gaseous Si(SiH3)Cl, name: chloro(silyl)silicon by binary-encounter-Bethe (BEB) theory on G0W0 levels//ωB97X-D3(BJ) (remark: this method missed its lab check) => maximum total electron-impact ionization cross section 12.2 Å²
a regular Hf-O bond near the interface of orthorhombic Hf0.5Zr0.5O2(100) on amorphous SiO2, 0.2 Å into the orthorhombic Hf0.5Zr0.5O2 from interface 1, total charge 0, reaction: among the atoms of Hf-O + HF, a step that breaks Zr-O, Hf-O, Hf-O, Hf-O, Si-O and F-H and forms Zr-O, Hf-O, Hf-O, Si-F and O-H by HISS + transition-state theory with a kT/h prefactor (remark: one path at one site in one model; a more direct path may be much lower; an end point may not be fully relaxed; the path dips below its end; not checked against measurements) => zero-point-corrected log10 of the reverse reaction rate in s⁻¹ at 125 °C -5.7, zero-point-corrected log10 of the reverse reaction rate in s⁻¹ at 400 °C 2.2
near-interfacial V_O defect with one N atom added, a-HfO₂ on a-SiO₂, 2.7 Å into the amorphous HfO2 from interface 1 by DFT-r2SCAN (remark: one site in one model; the glass itself may hold the carrier; the defect moves or rebonds away from this site; includes a wider rearrangement of the stack; the same calculation in HSE06 missed its lab check) => thermodynamic charge-state transition energy (+4/+3) measured from the valence band top of amorphous HfO₂ 0.62 eV
NiSi₂ (fluorite, C1), Σ11 (113)[11̄0] symmetric tilt GB, Ti on Ni site, one solute atom per 0.72 nm² by RPBE (remark: not checked against measurements) => segregation energy from its most stable form, off the lattice sites beside an empty Ni site, in bulk NiSi2 (negative if bound) (most stable site) -0.84 eV
atomic N adsorbed on Mo(110) precovered with 2.3 (Cp) per nm², 1.75 nm² cell by RPBE//rev-vdW-DF2 (remark: the same calculation in rev-vdW-DF2 missed its lab check on clean surfaces; the clean surface's cell may differ in width) => coverage-induced change in adsorption energy from the clean surface (positive if weaker) 0.02 eV
reaction Pt(acac)2(g) + 3/2 SiH4(g) → Pt(s) + 3/2 SiH3OC(CH3)(CHC(CH3)(O))(g) + 1/2 CH3C(CH2)OH(g) + 1/4 C2H4(g) + 1/2 HCHO(g), acac: acetylacetonate by ωB97M(2) with measured sublimation enthalpies (remark: the same calculation in ωB97M-V missed its lab check) => reaction enthalpy ΔH at T = 298 K -1.25 eV
normal Al-Sn bond close to the amorphous Al₂O₃/SnO(001) interface, 0.7 Å into the SnO from interface 1, total charge 0, reaction: Al-Sn + NH3 → Al-NH2 + H-Sn by HISS (remark: one path at one site in one model; may include a change elsewhere in the stack; not checked against measurements) => Ea (forward) 3.01 eV, reverse energy barrier 1.78 eV, energy difference between final and initial states, E_f − Ei 1.23 eV
HF-mediated Al–Sb bond scission in the AlSb model cluster AlCl₂(H₂O)-SbH₂ in water, 3 further explicit waters, etchant at 1 mol/L, a path on which the metal first binds the new group by r2SCAN-D4/SMD//B3LYP-D4 (remark: this method missed its lab check; the metal has fewer neighbors than in many solids, so may react far more easily than its film; the metal may hold too few waters; ωB97M-V's barriers on metals are below measured ones) => largest free energy barrier at 25 °C measured from the reactants or any preceding minimum 38.5 kJ/mol, per-bond log10 TST rate (rate in s⁻¹) for 1 M etchant at T = 25 °C 6.1
In-Ga-O in the amorphous phase (In:Ga at. ratio 1:1), Ga atom (bonded to 4 O; 2.75 Å from the defect) at interstitial H (charge -1; as a hydroxyl; nearest metals In at 2.4 Å, Ga at 2.4 Å, Ga at 2.5 Å, Ga at 2.8 Å and Ga at 3.1 Å) by HSE06 on r2SCAN geometries (remark: such values missed their lab check; a learned potential made the glass; it may ionize in a larger cell; metals trap two of the electrons, and in HSE06 such forms are almost never as stable as charge +1) => ⁷¹Ga quadrupolar coupling constant C_Q 24.1 MHz
free-standing BiOCl monolayer with an H adatom by r2SCAN+rVV10 (remark: the carrier is lower when delocalised; such values missed their lab check) => (-1/-2) CTL above the VBM 3.89 eV, (-1/-2) CTL below the CBM -0.70 eV, ε(-1/-2) − E_vac -3.82 eV
amorphous In-Ga-Zn oxide (In:Ga:Zn = 1:3:6), O atom (bonded to 2 Ga and 1 Zn; 2.66 Å from the defect) at an O vacancy holding two H (charge +2; as one H on metal and a hydroxyl; the missing O was bonded to 4 Zn; nearest metals Zn at 1.8 Å, Zn at 2.1 Å, Zn at 2.7 Å, Zn at 2.9 Å and Ga at 3.5 Å) by LAK on r2SCAN geometries (remark: such values missed their lab check; a learned potential made the glass) => ¹⁷O C_Q 5.35 MHz
reaction HI* → H* + I* on Ru(0001) precovered with 1.9 (EtCp) per nm², 1.59 nm² cell by r2SCAN+rVV10//rev-vdW-DF2 (remark: the same calculation in rev-vdW-DF2 missed its lab check on clean surfaces' barriers; any barrier to entering the layer is left out) => ETS relative to the gas-phase reactant -0.67 eV